Simulation summary

compound	system	functional	remark	total detachment energy of 4 H to free atoms at unchanged charge state 0 [eV]	binding energy of 4 H atoms with respect to free atoms, positive for bound, Fermi level at the Si valence-band edge [eV]
a Si vacancy with added 4 H near the interface of Si3N4 on Si(001)	1.2 Å into the Si from interface 1	HSE06	one site in one model; includes a wider rearrangement of the stack; its rebonding leaves an atom further out short of a bond; not checked against measurements	11.31	11.31